1. C at the asymmetric 35.4° grain boundary (1 -4 1)/(-11 -4 5) (Σ27) in fcc Cu, lowest arrangement found, 9.83 solute atoms per nm²: DFT-r2SCAN (remark: the solute changed the boundary's structure; a lower structure may exist) d_min(C-Cu) 1.96 Å, mean Bader charge QB per C impurity atom -0.36 e, average volume of the Voronoi polyhedra around the C solute atoms 7.4 Å3